{"formula": "TaZr2NbO8", "sg": "P-4m2", "xc": "GGA-PBE", "remark": "doubtful", "N(E) within ~0.4 eV of EF [states/eV per atom]": 0.520}